DFT results

Task: estimate the rVV10 result for a 2D sheet of 3R-molybdenum diselenide (2L).
Answer: average nearest-neighbour interatomic distance 2.569 Å, distance between the outermost atomic planes 9.928 Å and average interlayer distance d 6.555 Å

Task: estimate the DFT (PBE) result for HfTi4N5(001) surface (Immm, no. 71) (15.3 Å thick film).
Answer: average nearest-neighbour interatomic distance 2.086 Å, separation of the film's two opposite outermost atomic planes 13.74 Å and separation of the closest pair of atoms 2.011 Å

Q: What does DFT (PBE) give for the (11-20) surface of WC-type NbN (P-6m2) (10.4 Å film)?
A: The average nearest-neighbour interatomic distance is 2.171 Å, the separation of the film's two opposite outermost atomic planes is 8.690 Å and the separation of the closest pair of atoms is 2.058 Å.

Q: What does DFT (PBE) give for PbGeO4(010) surface (Cmmm, no. 65) (13.7 Å thick film)?
A: The average nearest-neighbour interatomic distance is 1.981 Å, the separation of the film's two opposite outermost atomic planes is 12.88 Å and the separation of the closest pair of atoms is 1.887 Å.

Task: estimate the r2SCAN meta-GGA result for PtPdSi(100) surface (I-4m2, no. 119) (12.1 Å thick film).
Answer: average nearest-neighbour interatomic distance 2.422 Å, separation of the film's two opposite outermost atomic planes 10.09 Å and separation of the closest pair of atoms 2.394 Å

Q: What does DFT (PBE) give for NbMo(010) surface (Cmmm, no. 65) (9.2 Å thick film)?
A: The average nearest-neighbour interatomic distance is 2.732 Å, the separation of the film's two opposite outermost atomic planes is 6.914 Å and the separation of the closest pair of atoms is 2.686 Å.

Q: What does DFT (PBE) give for Ca4PAsI2(010) surface (C2/m, no. 12) (10.9 Å thick film)?
A: The average nearest-neighbour interatomic distance is 2.929 Å, the separation of the film's two opposite outermost atomic planes is 8.828 Å and the separation of the closest pair of atoms is 2.698 Å.

Task: estimate the DFT (PBE) result for the (001) surface of VF2 (P42/mnm) (6.6 Å film).
Answer: average nearest-neighbour interatomic distance 2.025 Å, separation of the film's two opposite outermost atomic planes 4.833 Å and separation of the closest pair of atoms 2.014 Å